DFT results

SG4 predicts that Ni4Cu2Ag2In3Sn (space group Imm2) (remark: doubtful: it includes the strain energy of another functional's geometry) has an energy of mixing from Ni2CuAgIn2 and Ni2CuAgSn2 in the Amm2 structure of -11.80 meV/atom.